Ti migration by the interstitial mechanism in CuAu-I ordered InGaAs2 (P-4m2) (an ordered alloy, path: the lowest for long-range travel within one plane, charge +2) was studied in HSE06 (remark: a rival form or path lies close; not checked against measurements), where its migration volume (positive if pressure raises the barrier) equals 11.6 Å³, its slope of the migration barrier with tensile biaxial strain in the (001) plane equals -35 meV/%, its slope of the migration barrier with tensile strain under uniaxial stress along [100] of the tetragonal cell (minimum over orientations) equals -18 meV/% and its slope of the migration barrier with tensile strain under uniaxial stress along [100] of the tetragonal cell (maximum over orientations) equals -16 meV/%.